Computed values

We ran PET-OMat-S (machine-learned potential) on Y2AgGa (P4/mmm) (at 1.5 GPa) and found that its lowest Γ-point phonon frequency excluding acoustic modes (imaginary reported as negative) is 94.64 cm⁻¹.
When In2GaAs3 (Imm2) (on the lattice of In2GaP3) is calculated with PET-OMAD-S+D3(BJ) (machine-learned potential), the lowest Γ-point phonon frequency excluding acoustic modes (imaginary reported as negative) is 22.26 cm⁻¹.
When Mn₃VO₈ (C2/m) is calculated with PET-OMat-S (machine-learned potential), the lowest Γ-point phonon frequency excluding acoustic modes (imaginary reported as negative) is 108.3 cm⁻¹.
We ran DFT (r2SCAN) on InGaP2 (Pmn21) and found that its lowest Γ-point phonon frequency excluding acoustic modes (imaginary reported as negative) is 66.25 cm⁻¹, its average ε∞ is 9.623 and its mean long-wavelength refractive index is 3.102.
When a two-dimensional crystal of MoWS₄ (uniaxially strained in-plane by +2%, normal to a shortest lattice vector) is calculated with DFT (PBEsol), the lowest Γ-point phonon frequency excluding acoustic modes (imaginary reported as negative) is 139.9 cm⁻¹.
We ran DFT (PBE) on K4I3Cl (Pm-3m) and found that its lowest Γ-point phonon frequency excluding acoustic modes (imaginary reported as negative) is -32.28 cm⁻¹.
When Al₂SbAs (Pmn2₁) is calculated with DFT-LDA, the lowest Γ-point phonon frequency excluding acoustic modes (imaginary reported as negative) is 58.24 cm⁻¹.
We ran Stillinger-Weber (force field) on Cd₄TeS₃ (P4̄3m) (+2.4% [111] uniaxial strain, lateral dimensions fixed) and found that its lowest Γ-point phonon frequency excluding acoustic modes (imaginary reported as negative) is 101.3 cm⁻¹.
When Zn₄BaSi₃ (P4/mmm) is calculated with r2SCAN+rVV10, the lowest Γ-point phonon frequency excluding acoustic modes (imaginary reported as negative) is 56.32 cm⁻¹.
We ran DFT (PBE) on K₂Te (Fm3̄m) (+5.4% [001]/[110] shear strain) and found that its lowest Γ-point phonon frequency excluding acoustic modes (imaginary reported as negative) is 92.30 cm⁻¹, its average ε∞ is 3.483 and its mean long-wavelength refractive index is 1.866.
We ran DFT-LDA on InBN₂ (P4̄m2) (uniaxial [110] strain of +0.5%) and found that its lowest Γ-point phonon frequency excluding acoustic modes (imaginary reported as negative) is 253.2 cm⁻¹.
When PbSb₂P₂I₂ (R3m) is calculated with PET-MAD-S 1.6 (machine-learned potential), the lowest Γ-point phonon frequency excluding acoustic modes (imaginary reported as negative) is -45.33 cm⁻¹.